First-principles data

HSE run on N incorporated in place of trivalent Ge (bonded to three Ge) near the interface of the GeO2/Ge(001) stack, 1.5 Å into the Ge from interface 2 (remark: one site in one model; not checked against measurements) finished: passivation reaction energy (negative if exothermic) exchanging atoms with N2 molecules and Ge (Fermi level at mid-gap of Ge) = 0.08 eV